DFT results

Task: estimate the HSE06@PBE result for HfSi$_{2}$N$_{4}$ (No. 160) (-2% biaxial strain in the (11-20) plane).
Answer: calculated band gap 3.5 eV

Task: estimate the HSE06@PBE result for NaYC$_{2}$O$_{6}$ (No. 5) (+1.6% uniaxial strain along [100]).
Answer: calculated band gap 6.8 eV

Task: estimate the HSE06@PBE result for a 2D sheet of BiSbTe$_{3}$.
Answer: calculated band gap 1.2 eV

Q: What does WC give for Ga2AsCl (Pmn21)?
A: The calculated band gap is 0.9 eV.